First-principles data

1. ordered Hf₀.₅Ti₀.₅Ta₀.₅Nb₀.₅N₂ (P2, no. 3), 2 + 2 superlattice: r2SCAN meta-GGA mass per unit volume 10.82 g/cc, ⟨dNN⟩ 2.157 Å, unit-cell parameter a 5.379 Å, lattice parameter b 6.185 Å, unit cell dimension c 5.422 Å, interaxial angle β in the conventional cell 108.8 degrees
2. ordered Hf₁.₅Zr₀.₅SiN (Pm, no. 6): DFT (PBEsol) mass per unit volume 10.01 g/cc, ⟨dNN⟩ 2.295 Å, unit-cell parameter a 5.464 Å, lattice parameter b 3.268 Å, unit cell dimension c 6.855 Å, interaxial angle β in the conventional cell 105.7 degrees
3. GaInNAs (P3m1, no. 156): DFT (PBEsol) mass per unit volume 6.093 g/cc, ⟨dNN⟩ 2.237 Å, unit-cell parameter a 3.606 Å, unit cell dimension c 6.619 Å, average nearest-neighbor distance for indium atoms 2.169 Å
4. YNiO₃ (yttrium nickel oxide) (P6₃/mmc, no. 194): DFT-LDA mass per unit volume 5.704 g/cc, ⟨dNN⟩ 1.916 Å, unit-cell parameter a 3.459 Å, unit cell dimension c 10.99 Å, average distance between Ni and its 5 nearest neighbours 1.914 Å
5. VCr (P4/nmm), 2 + 2 superlattice: DFT (PBEsol) mass per unit volume 7.163 g/cc, ⟨dNN⟩ 2.473 Å, unit-cell parameter a 2.867 Å, unit cell dimension c 5.805 Å, average distance between V and its 8 nearest neighbours 2.514 Å, average distance between Cr and its 8 nearest neighbours 2.473 Å
6. Cs₂Se (cesium selenide) (Fm3̄m, no. 225): DFT (PBEsol) mass per unit volume 4.002 g/cc, ⟨dNN⟩ 3.595 Å, unit-cell parameter a 8.302 Å, average distance between Cs and its 4 nearest neighbours 3.595 Å; vs expt.: Cs2Se (phase not stated): density = 4.39 g/cm³ (pycnometric)
7. Ti₂TaCrC₂ (titanium tantalum chromium carbide) (P6₃/mmc, no. 194): DFT (PBEsol) mass per unit volume 8.007 g/cc, ⟨dNN⟩ 2.221 Å, unit-cell parameter a 3.041 Å, unit cell dimension c 18.26 Å, average distance between Cr and its 12 nearest neighbours 2.881 Å
8. RbKNb2O6 (P4mm), 1 + 1 superlattice: DFT (PBE) mass per unit volume 4.133 g/cc, ⟨dNN⟩ 2.087 Å, unit-cell parameter a 5.441 Å, unit cell dimension c 5.515 Å, average distance between K and its 12 nearest neighbours 3.190 Å, average distance between Rb and its 12 nearest neighbours 3.220 Å